crystal; method; remark; result
amorphous Ge34Se51Te15; r2SCAN with HSE06's shift; "a learned potential made the glass; this method failed a lab check: Tauc gap, between like materials"; calculated E_g (Tauc) 0.964 eV
melt-quenched amorphous As33Sb26Se41; r2SCAN with HSE06's shift; "a learned potential made the glass; this method failed a lab check: Tauc gap, between like materials"; calculated E_g (Tauc) 0.971 eV
melt-quenched amorphous Ga0.64Sn0.28Hf0.08O1.68; r2SCAN with HSE06's shift; a learned potential made the glass; "calculated E_g (Tauc) 3.064 eV; refractive index at a wavelength of 633 nm 1.979"
amorphous Al54P23Si23 oxide; r2SCAN with HSE06's shift; a learned potential made the glass; "calculated E_g (Tauc) 6.650 eV; refractive index at a wavelength of 633 nm 1.542"
amorphous In52Si27W16Ga5 oxide; r2SCAN with HSE06's shift; a learned potential made the glass; "calculated E_g (Tauc) 3.877 eV; refractive index at a wavelength of 633 nm 1.881"
melt-quenched amorphous Ta0.85W0.15O2.575; r2SCAN with HSE06's shift; a learned potential made the glass; "calculated E_g (Tauc) 4.263 eV; refractive index at a wavelength of 633 nm 2.059"
amorphous Si52Li35Al13 oxide; r2SCAN with HSE06's shift; a learned potential made the glass; "calculated E_g (Tauc) 6.546 eV; refractive index at a wavelength of 633 nm 1.523"
melt-quenched amorphous Hf0.6Ti0.27La0.13O1.935; r2SCAN with HSE06's shift; a learned potential made the glass; "calculated E_g (Tauc) 4.429 eV; refractive index at a wavelength of 633 nm 2.144"
melt-quenched amorphous As27Ge5Se68; r2SCAN with HSE06's shift; "a learned potential made the glass; this method failed a lab check: Tauc gap, between like materials"; calculated E_g (Tauc) 1.630 eV
melt-quenched amorphous Hf0.64Al0.36OxNy (N/(N+O) = 0.12); r2SCAN with HSE06's shift; a learned potential made the glass; "calculated E_g (Tauc) 4.585 eV; refractive index at a wavelength of 633 nm 2.042"
melt-quenched amorphous Ge22Si38Te40; r2SCAN with HSE06's shift; "a learned potential made the glass; this method failed a lab check: Tauc gap, between like materials"; calculated E_g (Tauc) 0.780 eV
melt-quenched amorphous La0.63Al0.19Hf0.09Y0.09OxNy (N/(N+O) = 0.32); r2SCAN with HSE06's shift; a learned potential made the glass; "calculated E_g (Tauc) 3.308 eV; refractive index at a wavelength of 633 nm 2.235"